Computed values

According to r2SCAN, Na₂SiP₂ (space group #72) has a bulk modulus B of 35 GPa.
According to r2SCAN, SrCa3O4 (space group C2/m) has a bulk modulus B of 109 GPa.
At the r2SCAN+rVV10 level, AlAs3O6 (space group Cc) shows a bulk modulus B of 26 GPa.
According to r2SCAN+U, Mg₃NiO₄ (space group #139) has a bulk modulus B of 175 GPa.
At the r2SCAN level, BaSrLuBiO₆ (space group #7) shows a bulk modulus B of 132 GPa.
According to r2SCAN, MgAuIn (space group #216) has a bulk modulus B of 74 GPa.
At the r2SCAN level, ScInSe2 (space group R-3m) shows a bulk modulus B of 45 GPa.
At the r2SCAN level, Mg2CdWO6 (space group R3) shows a bulk modulus B of 141 GPa.
According to r2SCAN+D4, AsSe2 (space group C2/m) has a bulk modulus B of 27 GPa.
According to r2SCAN, KYRuH₆ (space group #216) has a bulk modulus B of 63 GPa.
According to r2SCAN+rVV10, Sn₂Te₅ (space group #12) has a bulk modulus B of 20 GPa.
According to r2SCAN+rVV10, Cd₃Te₂Se (space group #9) has a bulk modulus B of 46 GPa.